First-principles data

## Al2CuLiSe4 (I-42m)
HSE06 results
conduction-band effective mass: 0.21 m_e

## MoTa5Hf2C6 (P1), neutral antisite Mo on the Hf sublattice (site 2 of 2), 28-atom cell, from the pure elements
HSE06 results
remark: doubtful: it includes the strain energy of another functional's geometry
defect formation enthalpy ΔHf: 2.28 eV

## Al9MoWTi (Fmm2)
r²SCAN+SOC results
electronic density of states near the Fermi level (within about 0.4 eV): 0.328 states/eV per atom

## ZnPd2Mg (P4/mmm)
PBEsol results
atomic volume: 14.4 Å³ per atom

## InAlCoZr3Hf3 (P-6)
WC results
electronic density of states near the Fermi level (within about 0.4 eV): 1.031 states/eV per atom

## CdKSbCl6 (P312)
PBEsol results
atomic volume: 30.5 Å³ per atom

## In8As7Sb (I-42m), neutral antisite Sb on the As sublattice (site 2 of 3), 32-atom cell, from the pure elements
r2SCAN results
defect formation enthalpy ΔHf: 0.45 eV

## AlInBP3 (P3m1), (11-20) surface plane, 9.3 Å film
r2SCAN results
E_vac − E_VBM: 5.22 eV

## stannite-type SnZnAg2S4, substitutional Au impurity at the Ag site, 1 in 8
PET-OMat-S+D3(BJ) (machine-learned potential) results
ΔE_sub: 0.53 eV

## IrRb2CsO4 (I-4m2), neutral O self-interstitial, 32-atom cell
N12 results
net spin magnetic moment per cell: 8 μB
largest on-site spin moment: 0.903 μB

## GaNiRuMg (F-43m), (110) surface plane, 10.5 Å film
r²SCAN+rVV10 results
remark: doubtful
electronic density of states near the Fermi level (within about 0.2 eV): 0.607 states/eV per atom

## Sr2Ag6In (P-3m1)
PBEsol results
formation energy: -0.21 eV per atom